Calculated properties

Compound; Symmetry; System; Functional; Remark; Result
rhombohedral Hf₈Tl₂C₇; R3̄m; -; r2SCAN+rVV10; -; volume per atom 14.4 Å³/atom
tetragonal Cu₂InBS₄; I4̄; -; HSE06 hybrid DFT; -; enthalpy of formation -0.53 eV/atom
triclinic NdTbGaAlO₆; P1̄; -; HSE06, of the electrons alone, at long wavelengths; -; "birefringence 0.032; refractive index 1.997"
trigonal Ta₈Pt₂C₇; P3̄m1; (011̄6)-oriented surface; GGA-PBEsol; -; work function φ 3.91 eV
SrCdPF; P4/nmm; (103) surface; r2SCAN+rVV10; -; surface energy γ 0.86 J/m2
tetragonal LaPt₂Si; I4₁/amd; (101)-oriented surface; r2SCAN meta-GGA; -; work function φ 3.23 eV
trigonal CsNO₂ (cesium nitrite); P3₁21; -; derived from HSE06, and from the study of self-trapping (r2SCAN, with the carrier's self-interaction removed), with any spin-orbit correction; -; calculated separation of the self-trapped hole level from the CBM (any SOC correction included in the gap) 1.45 eV
Na2LiBa4AgTe4F4; P-4m2; -; r2SCAN+rVV10; -; volume per atom 24.8 Å³/atom
rhombohedral PbCoMnF₆; R3; (011̄2)-oriented surface; r2SCAN meta-GGA; may be polar; surface energy γ 0.45 J/m2
orthorhombic LaY₂O₄; Cmcm; (023)-oriented surface; r2SCAN meta-GGA; -; work function φ 3.20 eV
monoclinic Se₅S; C2; (100)-oriented surface; r2SCAN+rVV10; -; ionization potential (IP) 5.40 eV
monoclinic Ca₂Sn₃GeP₄; C2/m; -; r2SCAN meta-GGA; -; calculated band gap E_g 0.00 eV